With r2SCAN-L, we obtain for trigonal AlSiCN (space group No. 156) (element: C) an average ¹³C isotropic magnetic shielding of 141.7 ppm and a spread in the ¹³C shielding constant σ over C sites of 0 ppm.